Simulation summary

Task: estimate the r2SCAN+D3(BJ)-ATM result for Nb2Te (space group No. 129).
Answer: density of states within about 0.2 eV of the Fermi energy 0.699 states/eV per atom

Q: What does mBEEF give for a (1 1 0)-oriented LaSc2Al3 surface (space group No. 123) (t_film = 7.3 Å)?
A: The density of states within about 0.2 eV of the Fermi energy is 0.957 states/eV per atom.

Task: estimate the AM05 result for VMoP2 (space group No. 164).
Answer: density of states within about 0.2 eV of the Fermi energy 0.455 states/eV per atom and ⟨vF⟩ 3.811 10⁵ m/s

Q: What does GGA-PBEsol give for a (1 0 0)-oriented Au2Ag2SnBi surface (space group No. 107) (t_film = 8.3 Å)?
A: The density of states within about 0.2 eV of the Fermi energy is 0.439 states/eV per atom.